transition-state theory on r2SCAN+rVV10 run on methylated amorphous SiO₂ with 2.8 Si-CH₃/nm² and 1.4 OH/nm² (model of SiOCH), reaction Ru(tmm)(CO)3 → Ru(tmm)(CO)2* + CO (Ru(tmm)(CO)3 = tricarbonyl(trimethylenemethane)ruthenium) at a full inhibitor layer of (dimethylamino)dimethyl(octyl)silane (bound by SiMe2(nOct)(NMe2) + H* → SiC10H23* + C2H7N; 0.7 per nm²), 1.45 nm² cell, gas at 10 Pa (remark: not checked against measurements; one patch of a glass that a learned potential made; the slab may have a lower form; with estimated vibrations) finished: Arrhenius activation energy for reaction from the adsorbed state (250 °C) = 1.94 eV, lg(A/s⁻¹) for the forward reaction of the adsorbed reactant, T = 250 °C = 13.1, log k (base 10, k in s⁻¹) for the surface reaction from the adsorbed state at 250 °C = -5.6, log10 of the back-reaction rate constant in s⁻¹ at 250 °C = 9.5, kB T² d ln k_des/dT for the gaseous product at 250 °C = 0.19 eV, lg(A/s⁻¹), desorption of the gaseous product, T = 250 °C = 14.0